DFT results

ScNb2MoC3H (No. 160), spin-orbit: if heavy by r2SCAN with the coupling to phonons => Sommerfeld constant from r2SCAN with any spin-orbit coupling correction included 12.63 mJ/(mol K²)
Hf4N5 (I4/m), (130) surface by DFT-r2SCAN => vacuum work function 2.62 eV
BaWON2 (No. 33) by r2SCANh => enthalpy of formation -1.54 eV atom⁻¹
CuCl3 (P-1) by r2SCAN+U+rVV10 => total magnetic moment per atom 0.00 μB per atom